DFT results

Within r2SCAN + harmonic transition-state theory, threefold-coordinated Si atom bonded to two N and one O, close to the Si4O5N2/Si(001) interface (1.9 Å into the amorphous Si4O5N2 from interface 1, total charge 0, reaction: Si• + H2O → Si-OH + H) (remark: one path at one site in one model; an end point may not be fully relaxed; more than one step, with one saddle converged; only H's modes are counted; no tunnelling; not checked against measurements) is found to have a kinetic isotope effect on the reverse rate constant, k_H/k_D, at 125 °C of 1.2 and a kinetic isotope effect on the reverse rate constant, k_H/k_D, at 400 °C of 1.3. Within r2SCAN+rVV10, P21/c ZrO2 with 6.25% of the cations replaced by Ga, charge-balanced by O vacancies at 1.56% site concentration (fully relaxed, single Zr30Ga2O63 SQS) is found to have an average QTAIM atomic charge of Ga of 2.00 e, an average QTAIM atomic charge of Zr of 2.68 e and an average QTAIM atomic charge of O of -1.34 e. The reaction O-H* + Hf(NMe2)4 → O-Hf(NMe2)3* + HNMe2 (Hf(NMe2)4 = tetrakis(dimethylamido)hafnium) at a full inhibitor layer of bis(dimethylamino)dimethylsilane (bound by SiMe2(NMe2)2 + H* → SiC4H12N* + C2H7N; 1.4 per nm²), less one molecule per cell, on Cu2O(100) with 5.6×10¹⁴ cm⁻² bridging OH (copper native oxide model) (1.43 nm² of surface per supercell) was studied in r2SCAN+rVV10 (remark: not checked against measurements), where its reaction energy before product desorption, relative to the separated reactants equals -2.45 eV. Within RPBE//rev-vdW-DF2, cyclo[CH2CH2CH2CHCH] adsorbed on Al-terminated γ-TiAl(110) (remark: the same calculation in rev-vdW-DF2 missed its lab check) is found to have an energy of adsorption (negative = exothermic) of 0.10 eV and a formation energy ΔE_f with respect to gaseous CH4 and H2 of 5.48 eV. Within transition-state theory on rev-vdW-DF2//r2SCAN+rVV10, (tert-butyl)(dimethylamino)dimethylsilane adsorbed on bare Cu(111) (0.88 nm² cell) (remark: this method missed its lab check on desorption) is found to have a molecular desorption activation energy from the local Arrhenius slope at 250 °C of 0.63 eV, a common logarithm of k_des in s⁻¹ for the molecularly adsorbed species leaving intact at 150 °C of 9.8, a common logarithm of k_des in s⁻¹ for the molecularly adsorbed species leaving intact at 250 °C of 11.3, a common logarithm of k_des in s⁻¹ for the molecularly adsorbed species leaving intact at 350 °C of 12.2 and a common logarithm of k_des in s⁻¹ for the molecularly adsorbed species leaving intact at 450 °C of 12.9. Within transition-state theory on r2SCAN+rVV10, the reaction N-H* + Ta(NtBu)(NMe2)3 → N-Ta(NHtBu)(NMe2)3* (Ta(NtBu)(NMe2)3 = (tert-butylimido)tris(dimethylamido)tantalum) on a-Si3N4 slab terminated by NH2 (4.3 nm⁻²) and NH (4.3 nm⁻²) (at a gas pressure of 10 Pa, in a 1.16 nm² simulation cell) (remark: this method missed its lab check on sticking probabilities; crowded by its periodic images; its edge-sharing tetrahedra may be unusually reactive; one patch of a glass that a learned potential made; the product can fall back, so it assumes a further step that takes 1 s; the slab has a lower form; with estimated vibrations) is found to have a log10 of the net turnover frequency in s⁻¹ at 150 °C, neglecting competing reactions of -0.5, a log10 of the net turnover frequency in s⁻¹ at 250 °C, neglecting competing reactions of -3.7, a log10 of the net turnover frequency in s⁻¹ at 350 °C, neglecting competing reactions of -5.9 and a log10 of the net turnover frequency in s⁻¹ at 450 °C, neglecting competing reactions of -7.5. The reaction Cu* + 2 Hhfac(g) → Cu vacancy holding 2 H + Cu(hfac)2(g) at a top Cu atom (originally bonded to 3 O) on clean CuO(111) slab (periodic surface cell, 1.39 nm² in area) was studied in HSE06-D3(BJ)//r2SCAN+rVV10 (remark: r2SCAN+rVV10 missed its lab check on which materials etch; another spin state is close in energy; r2SCAN+rVV10 distorts this crystal's cell), where its overall energy of reaction per atom etched equals -0.87 eV. LuOs2Si2 (I4/mmm) was studied in r2SCAN + spin-orbit coupling (remark: not checked against measurements), where its λ equals 0.425, its transport e-ph coupling strength in the a direction, λ_tr,a equals 0.451, its transport EPC constant λ_tr (c axis) equals 0.467 and its Allen-Dynes logarithmic average phonon frequency equals 15.4 meV. An O atom (neighbours Ga at 1.83 Å (which has 4 O), In at 2.10 Å (3 O), In at 2.23 Å (6 O); 4.22 Å from the defect) at an O vacancy holding one H (charge 0; as H on metal; the missing O was bonded to 2 In and 1 Zn; nearest metals Zn at 1.9 Å, In at 2.2 Å, In at 2.2 Å, In at 3.2 Å and Zn at 3.2 Å) in amorphous InGaZnO4 of low density (5.53 g/cm³) was studied in HSE06 on r2SCAN geometries (remark: not checked against measurements; a learned potential made the glass; it may ionize in a larger cell; this form is never the stable one in HSE06), where its one-third of the trace of the ¹⁷O hyperfine tensor equals -82.0 MHz, its principal value of A(¹⁷O) with the smallest magnitude equals -70.0 MHz, its intermediate-magnitude principal value of the ¹⁷O hyperfine tensor equals -70.0 MHz and its largest-magnitude principal component of the oxygen-17 hyperfine interaction equals -106 MHz. Within HSE06 at r2SCAN's lattice, N_{i} in bixbyite In2O3 (#206) (charge +2, C1 symmetry, local vibrational mode: the highest of 3) (remark: its lab check passed, but had no case like this) is found to have a mode frequency (harmonic) of 1218 cm^-1. polar orthorhombic (Pca2_1) HfO2, Gd on 12.5% of cation sites, Ce on 6.25% of cation sites, compensating O vacancies on 3.12% of O sites (fully relaxed, single Hf26Gd4Ce2O62 SQS) was studied in r2SCAN+rVV10 (remark: the polar phase is strongly distorted), where its mean static dielectric constant at fixed strain equals 25.2, its ε_aa(0) at fixed strain, a being the long axis equals 21.1, its ε_b at fixed strain (static) equals 26.3 and its κ along the polar axis c (static, fixed strain) equals 28.0. CH3* dissociation to CH2* and H* on the Ir(111) surface at a precoverage of 7.8 CH3 nm⁻² (slab area 1.03 × 10⁻¹⁴ cm² per cell) was studied in RPBE//rev-vdW-DF2 (remark: not checked against measurements; the layer rearranges into a higher form than its reference, and a lower one may exist; an adsorbed state may be short-lived), where its surface reaction energy ΔE, each adsorbate in its own cell equals 0.15 eV. Within r2SCAN+rVV10//rev-vdW-DF2, adsorbed MoI4 + adsorbed H → adsorbed MoI3 + adsorbed HI on Si-terminated Mo3Si(110) (remark: this method puts whole depositions too far uphill) is found to have a surface reaction energy ΔE, each adsorbate in its own cell of 0.17 eV. An H atom (of a hydroxyl; nearest O at 0.975 and 2.15 Å; its O has Zn at 2.02 Å (which has 4 O), In at 2.30 Å (5 O), In at 2.55 Å (6 O)) at interstitial H (charge -1; as a hydroxyl; nearest metals Zn at 2.6 Å, In at 2.6 Å, Zn at 3.0 Å, In at 3.0 Å and In at 3.2 Å) in amorphous indium gallium zinc oxide with an atomic ratio of In:Ga:Zn = 5:1:3 was studied in LAK on r2SCAN geometries (remark: such values missed their lab check, which had only other elements; a learned potential made the glass; it may ionize in a larger cell; metals trap two of the electrons, and in HSE06 such forms are almost never as stable as charge +1; includes a lasting rearrangement of the glass), where its ²H quadrupole coupling constant C_Q equals 0.272 MHz and its η (EFG) equals 0.02. Within RPBE//r2SCAN+rVV10, initially clean Al(110) after adsorption of 1.1 H atoms per nm² (periodic surface cell, 0.90 nm² in area) (remark: r2SCAN+rVV10 missed its lab check on level shifts) is found to have a WF of 4.23 eV and a work function change relative to the unmodified surface of 0.21 eV. Within RPBE on rescaled rev-vdW-DF2 geometries, substitutional P on the Si site 3.5 Å below the Ni-terminated δ-Ni2Si(100) surface (indices refer to a cell with b < a < c) (remark: the same calculation in rev-vdW-DF2 missed its lab check on pure metals; the clean slab may be magnetic) is found to have an E_form(P_Si) with respect to PH3(g) − 3/2 H2(g) and solid Si of 0.46 eV.